r2SCAN with half a core hole gives an O atom (neighbours Ga at 1.80 Å (which has 3 O), Ga at 1.86 Å (4 O), Zn at 2.01 Å (4 O); 2.18 Å from the defect) at an O vacancy (charge +2; the missing O was bonded to 1 In, 1 Ga and 1 Zn; nearest metals Zn at 1.9 Å, In at 2.2 Å, Ga at 2.5 Å, Ga at 3.2 Å and Ga at 3.3 Å) in low-density amorphous structure of InGaZnO$_4$ at 4.75 grams per cubic centimetre (1 eV broadening, energy scale calibrated to ZnO's measured peak) (remark: not checked against measurements; a learned potential made the glass) an O K-edge XANES peak height (absolute cross section, peak 1 of 3) of 1.14 Mb, an O K-edge XANES peak height (absolute cross section, 2nd of 3 peaks) of 1.05 Mb and an O K-edge XANES intensity at the top of peak 3 of 3 (as a cross section) of 0.95 Mb.